Simulation summary

Heusler Pd2HfSn in Fm-3m, no. 225 by DFT (r2SCAN) => ρ 12.03 g/cc, E_hull (compound itself excluded from the hull) 58 meV/atom, cohesive energy (E_coh) 5.17 eV/atom, DOS at E_F 0.37 per eV per atom